Calculated properties

* Si(110), with one H on each top Si atom, etch step (*Si)(*SiH)2Si(OH) + OH(g) → Si-O-Si, with the radical bridging the two atoms whose bond has parted (OH• breaking the Si-Si chain bond), 1.25 nm² cell: HSE06-D3(BJ)//r²SCAN+rVV10 with a ωB97M-V cluster correction (remark: not checked against measurements) reaction energy referenced to the separated reactants -2.00 eV
* amorphous ZrSiO4, one triplet O2 molecule, at one cell's lowest site, centred 2.75 Å from the nearest atom of the undisturbed glass, closest contact O to O 2.85 Å: r²SCAN on r²SCAN+rVV10 geometries (remark: not checked against measurements; a learned potential made the glass; the search can miss sites where the gas takes an electron or reacts) solution energy E<sub>sol</sub> (gas-phase reference, negative = bound) -0.02 eV
* pristine Ir(111), ordered monolayer of the thiol C10H5F17S (R-SH → RS* + ½ H2, R = 1H,1H,2H,2H-perfluorodecyl), 2.62 molecules per nm², 1 per cell: BEEF-vdW on rev-vdW-DF2 geometries (remark: not checked against measurements; a thicker slab probably binds a little more strongly) reaction energy per molecule relative to the uncoated surface and gas-phase molecules (negative = favorable) -2.25 eV
* reaction RuH(PF<sub>3</sub>)<sub>2</sub>* → RuH(PF<sub>3</sub>)* + PF<sub>3</sub>* on the Ru/Si termination of CsCl-type RuSi(110) precovered by Si at 12.3 per nm², 0.97 nm² cell: harmonic transition-state theory on RPBE//rev-vdW-DF2 (remark: the surface itself rearranges) 200 °C forward rate constant, log10(k/s⁻¹) 2.3, 300 °C forward rate constant, log10(k/s⁻¹) 4.3, 400 °C forward rate constant, log10(k/s⁻¹) 5.6, lg(k<sub>rev</sub>/s⁻¹) at 300 °C, site-normalised, unit coverages 8.3
* B3 aluminum monophosphide, In<sub>Al</sub> center, neutral: HSE06 (partly with r²SCAN force constants) + T-matrix (remark: not checked against measurements) f<sub>res</sub>,min from the phonon scattering phase shifts, sharp or broad resonance 2.5 THz
* beta-trisilicon tetranitride (P6<sub>3</sub>/m), C<sub>Si</sub>–Ti<sub>Si</sub> center, in its lowest form at each charge: HSE06 hybrid DFT (remark: not checked against measurements) P<sub>min</sub> (q = 0), lowest principal value of the elastic dipole tensor P<sub>ij</sub> (P > 0 for expansion) -14.1 eV, P<sub>2</sub> (q = 0), elastic dipole tensor eigenvalue with P<sub>1</sub> ≤ P<sub>2</sub> ≤ P<sub>3</sub> (positive for expansion) -5.7 eV, largest principal value of the elastic dipole tensor in charge state 0 (positive for lattice expansion) -2.9 eV
* elementary step CH<sub>3</sub>NCH<sub>2</sub>* → CH<sub>3</sub>N* + CH<sub>2</sub>* over Al/Cu-terminated CuAl<sub>2</sub>(101) (θ phase): rev-vdW-DF2 length of the breaking C-N bond in the transition state 2.03 Å, magnitude of the TS imaginary frequency with the slab atoms held fixed 462 cm⁻¹, net Bader charge on the adsorbate in the activated complex -1.72 e, ZPE correction to the forward barrier -0.10 eV
* gaseous GaMe(OSiH3), name: methyl(siloxo)gallium: binary-encounter-Bethe (BEB) theory on G0W0 levels//ωB97X-D3(BJ) (remark: not checked against measurements) total ionisation cross section σ<sub>ion</sub> for 50 eV electrons 11.8 Å², total ionisation cross section σ<sub>ion</sub> for 70 eV electrons 12.4 Å², total ionisation cross section σ<sub>ion</sub> for 100 eV electrons 12.1 Å², total ionisation cross section σ<sub>ion</sub> for 200 eV electrons 9.71 Å², total ionisation cross section σ<sub>ion</sub> for 500 eV electrons 5.90 Å², total ionisation cross section σ<sub>ion</sub> for 1000 eV electrons 3.67 Å²
* pristine Al(111), ordered monolayer of the carboxylic acid C7H6O2 (R-COOH → RCOO* + ½ H2, R = phenyl), 3.63 molecules per nm², 1 per cell: r²SCAN+rVV10 on rev-vdW-DF2 geometries (remark: this kind of calculation missed its lab check; such changes were mostly too negative; a thicker slab binds a little more weakly) change in work function after coating (Δφ) -1.79 eV
* reaction H2* + I* → HI* + H* on Si-terminated ZrSi2(021) (axes c < a < b): optB88-vdW//rev-vdW-DF2 (remark: not checked against measurements) reaction energy E<sub>rxn</sub>, non-interacting separate adsorbates 0.97 eV
* alpha-gallium mononitride, In<sub>Ga</sub>–Mn<sub>Ga</sub> center, charge +2, spin 1, about C1 symmetry, nucleus: Ga with 4 N at 1.92 to 2.03 Å, 3.19 Å from the atom with the most spin: HSE06 hybrid DFT ⁶⁹Ga quadrupolar coupling constant C<sub>Q</sub> 27.9 MHz, quadrupole asymmetry parameter 0.10, N↑ − N↓ in the atom's Voronoi cell 0.008 electrons, site-projected net spin of s character (PAW sphere) 0.003 electrons, local p-channel spin population (PAW-sphere projection) 0.006 electrons, N<sub>d</sub>↑ − N<sub>d</sub>↓ in the atom's PAW sphere -0.001 electrons
* wurtzite CdS, space group P6₃mc (No. 186), doped with Cl at 1.39% of the S sites (2.8×10^20 cm^-3), periodic array of neutral dopants, at the undoped r2SCAN+rVV10 lattice, no spin-orbit coupling: r2SCAN meta-GGA (remark: the same calculation in HSE06 missed its lab check) calculated ΔE<sub>g</sub> (undoped host, same electron density, jellium background) -0.008 eV, upward shift of the absorption onset energy (pristine host, same electron density, uniform neutralising background) 0.762 eV, optical effective mass of the undoped host with the same number of electrons added in a jellium background 0.304 m0, bare plasma frequency ω<sub>p</sub> of the dopant-free host with equally many electrons in jellium 1.12 eV
* HCHO(ads) → CH<sub>2</sub>(ads) + O(ads) on acetylacetonate-covered Ru(0001) (2.5 ligands/nm²), 1.59 nm² cell, acac: acetylacetonate: harmonic transition-state theory on optB88-vdW//rev-vdW-DF2 (remark: the same calculation in rev-vdW-DF2 missed its lab check on clean surfaces' barriers; the barrier may be too high, as the path starts above the reactants' lowest state) 200 °C forward rate constant, log10(k/s⁻¹) 3.0, 300 °C forward rate constant, log10(k/s⁻¹) 4.8, 400 °C forward rate constant, log10(k/s⁻¹) 6.0, lg(k<sub>rev</sub>/s⁻¹) at 300 °C, site-normalised, unit coverages -4.6
* AlCpI adsorbed on Al/Cu-terminated η2-CuAl(001) (axes b < c < a): RPBE//rev-vdW-DF2 (remark: the same calculation in rev-vdW-DF2 missed its lab check; an adsorbate has partly split) ΔE<sub>form</sub> (ref. Al(s), CH<sub>4</sub>(g), HI(g), H<sub>2</sub>(g)) 4.99 eV
* amorphous InGaO_x (In/Ga = 1/5), O atom (neighbours Ga at 1.90 Å (which has 4 O), Ga at 1.93 Å (4 O), Ga at 1.97 Å (4 O); 1.5 Å from the defect) at an O vacancy (charge +2; the missing O was bonded to 3 Ga; nearest metals Ga at 1.4 Å, Ga at 2.2 Å, Ga at 2.4 Å, Ga at 3.4 Å and Ga at 3.5 Å): HSE06 on r²SCAN geometries (remark: such values missed their lab check; a learned potential made the glass; the structure isn't a minimum in HSE06; includes a lasting rearrangement of the glass) ¹⁷O C_Q 4.98 MHz, η (EFG) 0.35
* antipolar o-ZrO<sub>2</sub> (Pbca) with 6.25% Ba cation substitution compensated by 3.12% vacancies on the O sublattice, clamped to the polar phase's (001) plane at -2% biaxial strain, in its own lowest orientation, one quasi-random Zr30Ba2O62 cell: GGA-PBEsol (remark: not checked against measurements) short lattice constant of the pseudocubic cell 4.948 Å, intermediate edge length of the pseudocubic cell 5.193 Å, long-axis lattice parameter of the pseudocubic cell 5.303 Å
* indium gallium zinc oxide (InGaZnO<sub>4</sub>) (P2/m), Li<sub>Zn</sub>–N<sub>O</sub> center, with its cations ordered, on the O site with 2 Ga + 2 Zn neighbours at a mean 2.03 Å, net spin 1 μB at charge +1 and 0 μB at charge 0: HISS (remark: one charge is never the lowest (negative U); this method missed its lab check) (0/+) charge transition level above the VBM 2.19 eV, (0/+) charge transition level below the CBM 1.85 eV
* amorphous InZnO_x (In/Zn = 2/1), In atom (bonded to 5 O; to 6 O without the defect; 2.61 Å from the defect) at an O vacancy holding one H (charge +1; as H on metal; the missing O was bonded to 4 In; nearest metals In at 1.9 Å, In at 2.1 Å, In at 2.4 Å, In at 2.6 Å and In at 3.3 Å): r2SCAN meta-GGA (remark: not checked against measurements; a learned potential made the glass; without the cell's charged background, about 0.2 eV higher per unit of positive charge; with the core hole its sign may differ) initial-state In 1s binding energy relative to the average for indium in the defect-free film -0.40 eV, In 1s BE shift (initial state only, same atom, defective minus pristine) 0.04 eV
* C (Fd-3m), Ag on C's site, charge +1, spin 1, about C3v symmetry, nucleus: C with 4 C at 1.48 to 1.56 Å, 1.48 Å from the atom with the most spin, mean of 6 alike: HSE06 hybrid DFT smallest-magnitude principal value of the ¹³C hyperfine tensor -6.06 MHz, intermediate-magnitude principal value of the ¹³C hyperfine tensor -7.93 MHz, ¹³C hyperfine tensor eigenvalue with the largest absolute value -9.22 MHz, core-polarization contribution to the ¹³C isotropic hyperfine coupling constant 0.44 MHz
* tetragonal germanium(IV) oxide, As<sub>Ge</sub>–V<sub>Ge</sub> center, charge -2, spin 1/2, about C1 symmetry, nucleus: O with 3 Ge at 1.87 to 1.91 Å, 2.67 Å from the atom with the most spin: r²SCAN on HSE06 geometries e²qQ/h for ¹⁷O 7.33 MHz, N↑ − N↓ in the atom's Voronoi cell 0.021 electrons
* (101) face of alpha-cristobalite SiO<sub>2</sub> carrying 4.9 hydroxyls per square nanometre as single silanols, W atom (in F4W; bonded to 4 F, and to 2 O of the surface) of the adsorbed product of the step O-H* + O-WF5* → (O)2WF4* + HF (earlier: WF6 binds at O-H and loses F as HF), coverage 0.61 per nm²: r²SCAN ΔSCF on r²SCAN+rVV10 geometries (remark: not checked against measurements; the product may have lower forms; less sure, as electrons probably drifted into a level that the hole pulls down; less sure for a transition metal in a compound) W 4f7/2 BE shift from W with 6 bonded F neighbors in WF<sub>6</sub> vapor -2.33 eV, final-state contribution to the W 4f7/2 core-level shift relative to W bonded to 6 F in gas-phase WF<sub>6</sub> -1.54 eV
* rhombohedral dibismuth triselenide, C<sub>Bi</sub> center: HSE06 hybrid DFT shortest C–Se separation, defect charge +1 1.86 Å, off-center distance of the C dopant, charge state +1 1.21 Å
* shorted metal-ferroelectric-metal structure of Pca2_1 Hf<sub>0.5</sub>Zr<sub>0.5</sub>O<sub>2</sub>(001) with N-terminated TiN(111) as top and bottom electrodes, 8 cation planes thick, ordered alloy, rock-salt TiN strained to fit the film, abrupt single-domain model, polarization counted from cubic fluorite, with 1/2 H added for each outermost cation at its top interface, at the top electrode: r²SCAN+rVV10 (remark: this method missed its lab check; an electrode reconstructed; includes any change in the interface's bonding) change in the interfacial barrier E<sub>C</sub> − E<sub>F</sub> on ferroelectric switching (P away from minus toward the electrode) -1.90 eV, effective electrode screening length (λ<sub>eff</sub>) -0.111 Å
* SiO<sub>2</sub>-on-GaN heterostructure with (1-100) substrate orientation, N atom (bonded to 1 Si at 1.78 Å and 3 Ga at 1.88 to 1.96 Å; 1.9 Å from the defect's centre; 0.9 Å into the GaN from the interface) at a Ga dangling bond (backed by three N) (charge +1; 1.0 Å into the GaN from the interface) in a stack: HSE06 hybrid DFT (remark: one small model of the interface) ground-state IAO charge of N -0.93 e